Calculated properties

Ta7Pd6 (R-3m), on the lattice of Ta7Ni6 by HSE12s -> mean density of states in a window of roughly ±0.4 eV centred on E_F 0.633 states/eV per atom
CaVB3O7 (Cmme) by PBE+U -> calculated E_CBM − E_VBM over the mesh k-points only (may exceed the true E_g, taken as 0 if below 0.1 eV) 2.23 eV